{"compound": "orthorhombic CoMnSi", "space_group": "Pnma, orthorhombic", "system": "+2% strain applied along the [010] axis", "method": "PBEsol+SOC", "electronic density of states near the Fermi level (within about 0.4 eV) [states/eV per atom]": 0.608, "maximum local spin moment [μ_B]": 3.001, "magnitude of the largest atomic orbital magnetic moment [μ_B]": 0.030, "experiment": "unstrained CoMnSi (TiNiSi type, Pnma): ordered moment = 2.6 μB (for Mn)"}